Simulation summary

Calculations on monoclinic Li2MnIrO6 (lithium manganese iridium oxide) (C2, No. 5) with r2SCAN+U yield an EFG Vzz (Ir) of 6.92 ×10²¹ V/m² and an EFG asymmetry (Ir) of 0.41.

Calculations on a substitutional vanadium impurity at the zirconium site in cubic perovskite barium zirconium oxide (under the most favorable growth conditions for the defect) with r2SCAN with HSE06 band edges yield a formation energy at the VBM for charge state +1 of -1.79 eV, a formation energy at the VBM for charge state 0 of 0.77 eV, a formation energy at the VBM for charge state -1 of 3.84 eV and a formation energy at the VBM for charge state -2 of 7.75 eV.

With r2SCAN, we obtain for recoil-free γ-ray resonance absorption by gold-197 in orthorhombic Ag-Au-Zn compound Ag2AuZn3 (Fmmm, No. 69) a quadrupole splitting ΔEQ of Au of 0.93 mm/s, an EFG Vzz (Au) of 8.55 ×10²¹ V/m² and an EFG asymmetry (Au) of 0.36.

With r2SCAN, we obtain for recoil-free γ-ray resonance absorption by iridium-193 in tetragonal Mg-Ir-Au compound Mg2IrAu (I4/mmm, No. 139) a quadrupole splitting ΔEQ of Ir of 2.72 mm/s, an EFG Vzz (Ir) of 17.7 ×10²¹ V/m² and an EFG asymmetry (Ir) of 0.00.

Calculations on orthorhombic RuP2(010) on top of benitoite-type BaTiSi3O9(11-20) with r2SCAN+rVV10 yield a work of interfacial separation of 0.76 J m-2 and an interface dipole Δ of -0.13 eV.

With r2SCAN, we obtain for hexagonal Mg-Ir-Ga compound MgIrGa (P-6m2, No. 187) a magnitude of the Ir quadrupole coupling constant of 194 MHz and a maximum iridium nuclear quadrupole resonance (NQR) frequency of 97.0 MHz.

Calculations on the niobium self-interstitial in scheelite lutetium orthoniobate with r2SCAN with HSE06 band edges (remark: further charges may be stable) yield a trap level Et − Ev (4+/5+) of 3.14 eV, a trap depth Ec − Et (4+/5+) of 2.21 eV, a trap level Et − Ev (2+/4+) of 3.25 eV, a trap depth Ec − Et (2+/4+) of 2.10 eV, a trap level Et − Ev (+/2+) of 3.48 eV and a trap depth Ec − Et (+/2+) of 1.87 eV.

With HSE06, we obtain for 9R-barium rhodate a magnitude of the largest Rh magnetic moment within atomic spheres of 0.66 Bohr magnetons and a magnitude of the largest O magnetic moment within atomic spheres of 0.19 Bohr magnetons.

Calculations on a rhombohedral GeSb2Te4(0001)/orthorhombic Sr3P4(010) junction with r2SCAN+rVV10 with HSE06 band edges (remark: this method missed its lab check) yield a VBM of the film relative to the substrate of 0.35 eV and a CBM of the film relative to the substrate of -1.03 eV.

With r2SCAN with HSE06 band edges, we obtain for a substitutional sulfur impurity at the nitrogen site in orthorhombic BaSi6ON8 (Imm2, No. 44) (Wyckoff position 4c at (0.23, 0, 0.44), growth conditions giving the defect its lowest formation energy) a formation energy at the VBM for charge state +1 of -0.73 eV.

Calculations on monoclinic Rb3Pa2PuTe6 (rubidium protactinium plutonium telluride) (C2/m, No. 12) with r2SCAN+rVV10 yield a Bader partial charge averaged over Rb sites of 0.77 e, a Bader partial charge averaged over Pa sites of 1.83 e, a Bader partial charge averaged over Pu sites of 1.45 e and a Bader partial charge averaged over Te sites of -1.24 e.

Calculations on Co on Zn's site in Zn2MoO4(TeO3) (P21) (site 2a at 0.02 0 0.26, in the growth that favours it most) with r2SCAN with HSE06 band edges yield a formation energy at the VBM for charge state 0 of 0.13 eV.